formula  space group  method  interband ε2 averaged over 800–2500 nm
MgAg5Au6  #65  DFT-r2SCAN  13
Y2Rh2Sn3  C2/m  DFT-r2SCAN  28